Within r²SCAN, the (101) surface of Co4CuAl5 (space group P4/mmm) (11.1 Å thin film) is found to have a computed electronic band gap of 0.00 eV. Within r²SCAN, a hydrogen-on-oxygen substitution (next to 2 Cd, 1 Ga and 1 In) in CdInGaO4 (space group Cm) (1/16 substitution) is found to have a lattice parameter a of 11.01 Å, a lattice constant b of 6.183 Å, a unit-cell parameter c of 6.355 Å, an average distance from the impurity site to the 4 nearest atoms of 2.303 Å and a relative variation of the volume per atom of 1.333 %. A neutral Cr-on-Li antisite (site 2 of 2) in Li5CrCl8 (space group Cmmm) (28-atom cell, from the pure elements) was studied in LDA, where its defect formation enthalpy ΔH_f equals 3.82 eV. A neutral hydrogen interstitial defect in Cd2ZnSSe2 (space group P3m1) (36-atom supercell) was studied in HSE06, where its computed widest band gap in the vicinity of the Fermi level equals 1.316 eV and its computed HOMO-LUMO gap equals 0.000 eV. Within r²SCAN, Nb substituting for Si (6-fold site) in γ-Si3N4 (space group Fd-3m) (4.17% Nb) is found to have a lattice parameter a of 7.788 Å, an average distance from the impurity site to the 6 nearest atoms of 2.061 Å and a relative variation of the volume per atom of 2.261 %. Pt4NiAl2Co3 (space group Amm2) was studied in r²SCAN+rVV10, where its average volume per atom equals 13.1 Å³/atom. Within PBEsol, a (001)-oriented slab of Y4Ga2N (thickness ≈ 15 Å, indices referred to the ordered cell, In substituted for the outermost Y) (remark: doubtful) is found to have a density of states N(E) averaged over approximately E_F ± 0.2 eV of 0.373 states/eV per atom. Within HISS, the (11-20) surface of BaPtZn (space group P-6m2) (4.4 Å thin film) is found to have an E_vac − E_F of 2.58 eV. A neutral gallium interstitial in Zr4AuGa (space group P4/mcc) (24-atom supercell) was studied in r²SCAN, where its largest displacement of a host atom equals 0.773 Å. Within BEEF-vdW, the (110) surface of Pd5Ni (space group P4/mmm) (5.8 Å thin film) is found to have a net magnetization of 0.40 μB per atom. Within GAM, MnPt3O8 (space group R-3m) (remark: not the ground state) is found to have a highest spin moment of any atom of 3.201 Bohr magnetons. A freestanding sheet of 1T-hafnium(IV) selenide (1 monolayer) was studied in r²SCAN+D3(BJ), where its energy of cleavage equals 0.34 J/m². The (101) surface of YbPb (space group P4/mmm) (5.5 Å thin film) was studied in MS-PBEl, where its E_vac − E_F equals 3.33 eV. Ni6Co8AlRu (space group I4/mmm) was studied in r²SCAN (remark: doubtful), where its average volume per atom equals 11.1 Å³/atom. The (110) surface of Sc2CrF8 (space group C2/m) (5.1 Å thin film) was studied in PBEsol+DMFT, where its largest long-lived d-shell local moment in the paramagnetic state equals 3.919 Bohr magnetons and its largest instantaneous d-shell magnetic moment equals 3.948 Bohr magnetons. Within PBEsol, Cs2Rb2Na4SeS3 (space group I4mm) is found to have an enthalpy of mixing ΔH_mix from the P4mm end members CsRbNa2S2 and CsRbNa2Se2 of 1.797 meV atom⁻¹ and a directionally averaged hole effective mass (harmonic mean) of 1.164 mₑ.